Simulation summary

| formula | system | theory | remark | areal density of Sc(film)–Ir(electrode) contacts [per nm²] | minimum distance between Sc in the film and Ir in the electrode [angstrom] | average Sc(film)–Ir(electrode) contact distance [angstrom] | areal density of Sc(film)–Sr(electrode) contacts [per nm²] | minimum distance between Sc in the film and Sr in the electrode [angstrom] | average Sc(film)–Sr(electrode) contact distance [angstrom] |
|---|---|---|---|---|---|---|---|---|---|
| (0001) slab of Al$_{0.67}$Sc$_{0.33}$N in the wurtzite structure between the IrO$_{2}$ faces of shorted SrIrO$_{3}$(001) electrodes | 8 cation planes thick, ordered alloy with zigzag chains of the rarer cation, cubic perovskite SrIrO3 strained to fit the film, single domain, polarity named as it started, at the interface that the polarization points toward | r2SCAN+rVV10 | not checked against measurements; the electrode is strained by up to 5.1%; the film didn't stay uniform, so its phase and any polarization are only the starting ones; an electrode reconstructed; an interface reacted | 8.4 | 2.52 | 3.02 | 2.4 | 3.80 | 4.09 |